DFT results

Compound  Symmetry  Case  Method  Remark  γ_surf [J m-2]
alpha-MoSi2  I4/mmm  (001) surface, 7.9 Å film  LDA (VWN)  doubtful: it includes the strain energy of another functional's geometry  2.58
D019 WCo3  P63/mmc  (0001) surface, 6.1 Å film  DFT (PBEsol)  -  3.17
Al₃BiAsSb  P3m1  (112̄0) face, 8.6 Å slab  r2SCAN+rVV10  doubtful: it includes the strain energy of another functional's geometry  0.65
MnP-type PtGe  Pnma  (001) surface, 6.2 Å film  DFT-LDA  doubtful: it includes the strain energy of another functional's geometry  1.36